Calculated properties

Crystal, Case, Functional, Remark, "Log10 of the equilibrium fractional coverage by the intact molecule, ignoring reactions (250 °C)"
"methylated a-SiO₂ slab modeling SiOCH, bearing 2.8 Si-CH₃ groups and 1.4 OH groups per nm²", "tricarbonyl(2,3-dimethylbutadiene)ruthenium adsorbed on a full inhibitor layer of acetic acid (bound by AcOH + OH* → C2H3O2* + H2O; 0.7 per nm²), 1.45 nm² surface unit cell, gas-phase pressure of 10 Pa", transition-state theory on r²SCAN+rVV10, not checked against measurements; one patch of a glass that a learned potential made; the slab may have a lower form; with estimated vibrations, -9.7